At the HSE06 level, K3LiZr3S8 (space group R-3m, rhombohedral) shows a theoretical min. direct gap of 1.90 eV and a theoretical E_gap with SO coupling of 1.79 eV.